Task: estimate the DFT (r2SCAN) result for Zn16RhLa2 in #160.
Answer: electrons per atom (filled shells, La 5d) 3.2, band centre from the Fermi level (filled shells, La 5d) -2.05 eV, electrons per atom (filled shells, La 4f) 0.2, band centre from the Fermi level (filled shells, La 4f) -1.58 eV, electrons per atom (filled shells, Rh 4d) 8.8 and band centre from the Fermi level (filled shells, Rh 4d) -2.17 eV

Task: estimate the r2SCAN+rVV10 result for Y3K4SbSe8 in #166.
Answer: electrons per atom (filled shells, Se 4p) 4.9 and band centre from the valence band top (filled shells, Se 4p) -1.88 eV

Q: What does DFT (r2SCAN) give for InAu3Sr2Ge4 in #115?
A: The electrons per atom (filled shells, Ge 4s) is 1.6, the band centre from the Fermi level (filled shells, Ge 4s) is -8.55 eV, the electrons per atom (filled shells, Ge 4p) is 3.2 and the band centre from the Fermi level (filled shells, Ge 4p) is -3.27 eV.

Task: estimate the DFT (r2SCAN) result for LaRhAl4 in Cmcm.
Answer: electrons per atom (filled shells, La 5d) 2.5, band centre from the Fermi level (filled shells, La 5d) -2.29 eV, electrons per atom (filled shells, La 4f) 0.1, band centre from the Fermi level (filled shells, La 4f) -1.60 eV, electrons per atom (filled shells, Rh 4d) 8.5 and band centre from the Fermi level (filled shells, Rh 4d) -3.06 eV